Computed values

According to PBEsol, the (10-10) surface of IrCo2NiGa4 (R-3m) (5.9 Å film) has a density of states N(E) averaged over approximately EF ± 0.2 eV of 0.525 states/eV per atom, a spin polarization near the Fermi level of -1.84 % and a largest local spin magnetic moment μ_spin of 0.658 μB.
According to MACE-MPA-0 (machine-learned potential), rhombohedral Mo5Ta2 (R-3m, no. 166) has an incompressibility of 307 GPa.
According to BEEF-vdW, the (10-11) facet of rhombohedral Al4Pt2Mn (R-3m, no. 166) (10.8 Å film) (remark: doubtful: it includes the strain energy of another functional's geometry) has a surface energy σ of 1.72 J/m².
According to LDA, the (0001) facet of trigonal TaCs2Br6 (P-3m1, no. 164) (6.3 Å film) (remark: doubtful: it includes the strain energy of another functional's geometry) has a surface energy σ of 0.08 J/m².